r2SCAN+rVV10 gives C14H12Cl2N2 in P21/c an enthalpy of formation of -0.01 eV per atom.
r2SCAN predicts that Ti4GaSnN2 in P-6m2 has a G of 101 GPa, a Young's modulus of 252 GPa, a Poisson's ratio ν of 0.25, a density of 6.23 g/cm3, a hydrostatic bulk modulus of 165 GPa and a universal elastic anisotropy index of 0.05.